{"formula": "BiOF", "sg": "R-3m", "case": "+1.5% shear strain between [1-100] and [0001]", "xc": "r2SCAN+D4", "remark": "doubtful", "hole mass (harmonic mean over directions) [m_e]": 1.672}
{"formula": "Ag5CuO2Te", "sg": "P4/mmm", "case": "on the lattice of Na5CuO2Te", "xc": "PBEsol", "density of states within about 0.2 eV of the Fermi level [states/eV per atom]": 0.281}
{"formula": "Ba2CoNaN", "sg": "P4/mmm", "xc": "r2SCAN", "elastic constant C33 [GPa]": 194.5, "elastic constant C44 [GPa]": 16.77, "Poisson's ratio (Hill average)": 0.273, "longitudinal speed of sound in a polycrystal [km/s]": 3.922, "transverse speed of sound in a polycrystal [km/s]": 2.193, "elastic Debye temperature [K]": 247.9}
{"formula": "CdZn4Se3Te2", "sg": "Cm", "xc": "r2SCAN", "shear modulus (Hill average) [GPa]": 24.27, "Young's modulus (Hill average) [GPa]": 63.49, "Poisson's ratio (Hill average)": 0.308, "longitudinal speed of sound in a polycrystal [km/s]": 3.982, "transverse speed of sound in a polycrystal [km/s]": 2.097}
{"formula": "CoNi4Si10", "sg": "C2/m", "xc": "LDA", "density of states within about 0.4 eV of the Fermi level [states/eV per atom]": 0.233}
{"formula": "Hf8Zn", "sg": "I4/mmm", "xc": "PBEsol", "volume [Å³ per atom]": 20.6}
{"formula": "SnO", "sg": "Pmn21", "case": "-1% biaxial strain in the (100) plane", "xc": "r2SCAN+rVV10", "mean electron mass [electron masses]": 0.33}
{"formula": "Y3Ni2AgAl3", "sg": "P-62m", "xc": "PBEsol", "volume [Å³ per atom]": 18.7}
{"formula": "Np2Pt2Sn", "sg": "P4/mbm", "xc": "PBEsol+SOC", "density of states within about 0.2 eV of the Fermi level [states/eV per atom]": 2.385, "largest spin moment on one atom [μB]": 2.985, "largest orbital moment on one atom, in size [μB]": 3.143}
{"formula": "V2Fe", "sg": "I4/mmm", "xc": "LDA", "volume [Å³ per atom]": 11.5}
{"formula": "LaPdCuCd", "sg": "R3m", "xc": "PET-OMat-S (machine-learned potential)", "lowest optical phonon at the zone centre (negative if imaginary) [cm⁻¹]": 66.18}
{"formula": "Ba2SeH2", "sg": "I4/mmm", "xc": "HSE06", "lattice constant a [Å]": 4.182, "lattice constant c [Å]": 13.82, "density [g/cm³]": 4.885, "mean distance to the nearest neighbour [Å]": 2.804, "shortest distance from Ba to its first shell of neighbours [Å]": 2.632, "longest distance from Ba to its first shell of neighbours [Å]": 2.632}